RbCdSbCl6 (#149)
functional: LDA
remark: doubtful: it relaxed to a cell whose proportions differ from the given one's by over 8%
atomic volume: 28 Å³/atom

Zr2Ti2PdAu (#119)
functional: r2SCAN+SOC
atomic volume: 19 Å³/atom

YRuGa3 (#221)
functional: PBEsol
near-Fermi-level density of states (DOS, window half-width ≈ 0.4 eV): 0.412 states/eV per atom

CaMnCl4 (#10), 2D sheet, 1 layer
functional: r2SCAN+rVV10
cleavage energy: 0.2 J/m2

Rb2Ni3S4 (Fmmm), (110) surface, 10.0 Å film
functional: WC
remark: doubtful: it includes the strain energy of another functional's geometry
specific surface energy: 0.9 J/m2

MgHf2Ni9 (P4/mmm), W substituting for Hf, 1 in 8
functional: PBEsol
substitution energy: 1.1 eV

TaNb5Mo6 (001) (#71), 13.5 Å film
functional: HSE06
remark: doubtful: it includes the strain energy of another functional's geometry
specific surface energy: 2.9 J/m2

K2ZrF6 (010) (#15), 11.4 Å film
functional: HSE06
theoretical bandgap: 7.9 eV

YPt4Ge, (001) thin film, about 14 Å thick (on the ordered crystal's own axes), with Lu for the outermost Y
functional: PBEsol
WF: 4.1 eV

Y2ZnSn (100) (#11), 11.2 Å film
functional: r2SCAN+rVV10
specific surface energy: 1.4 J/m2

Ta4W3Ir (#47)
functional: PBEsol
enthalpy of formation: -0.2 eV atom⁻¹

Ge5Si (#4)
functional: PBEsol
polycrystalline longitudinal sound velocity: 4.875 km s⁻¹
aggregate shear-wave velocity V_S: 3.024 km s⁻¹
Debye temperature derived from elastic moduli: 366.4 K

BaIrGa2 (11-20) (#166), 6.4 Å film
functional: r2SCAN
theoretical bandgap: 0.0 eV

BaIrIn4 (#51)
functional: PBEsol
enthalpy of formation: -0.4 eV atom⁻¹

Ag3Al (#15), Pd(Ag) (next to 8 Ag and 4 Al), 1 in 24
functional: r2SCAN
near-Fermi-level density of states (DOS, window half-width ≈ 0.4 eV): 0.282 states/eV per atom

Pt2Si (#157), Cr(Si) (9-fold site), 1 in 9
functional: HSE06
near-Fermi-level density of states (DOS, window half-width ≈ 0.4 eV): 0.209 states/eV per atom
spin polarisation of the electronic states near the Fermi level: 9.87 %
total magnetization of the cell: 3.202 Bohr magnetons
largest local magnetic moment (spin contribution): 3.116 Bohr magnetons

K4ZnSb2 (#166), Ag(Zn), 1 in 4
functional: r2SCAN0
remark: doubtful: differences from other cells or methods may come from unequal k-meshes, smearings or other settings
theoretical largest E_g near the Fermi energy: 1.164 eV
theoretical highest occupied to lowest unoccupied eigenvalue gap: 1.164 eV

ordered W0.25Mo0.75C (#31), V(Mo)^× (site 3 of 3), 32-atom cell
functional: r2SCAN
near-Fermi-level density of states (DOS, window half-width ≈ 0.4 eV): 0.245 states/eV per atom

MgGa2Te4 (R-3m)
functional: r2SCAN+rVV10
remark: doubtful: the gap is so narrow that the bands may be inverted
electron band mass: 0.10 m_0

ordered Ta0.5Nb0.5Ru3 (#139), V(Nb)^×, 32-atom cell, from the pure elements
functional: PBEsol
energy of formation: 4.5 eV

IrCo6Pt (#187), N(i)^×, 24-atom cell
functional: HSE06
near-Fermi-level density of states (DOS, window half-width ≈ 0.4 eV): 0.299 states/eV per atom
spin polarisation of the electronic states near the Fermi level: -35.68 %
largest local magnetic moment (spin contribution): 2.231 Bohr magnetons

GaSbO4 (C2/m)
functional: LDA
remark: doubtful: it includes the strain energy of another functional's geometry
enthalpy of formation: -1.8 eV atom⁻¹

MoIr2Co (#139), H(i)^×, 32-atom cell
functional: r2SCAN+rVV10
near-Fermi-level density of states (DOS, window half-width ≈ 0.4 eV): 0.614 states/eV per atom
spin polarisation of the electronic states near the Fermi level: -15.83 %
total magnetization of the cell: 14.71 Bohr magnetons
largest local magnetic moment (spin contribution): 1.781 Bohr magnetons

Ta6GaSb (Pm-3), Mo substituting for Ta, 1 in 24
functional: PBEsol
near-Fermi-level density of states (DOS, window half-width ≈ 0.4 eV): 0.943 states/eV per atom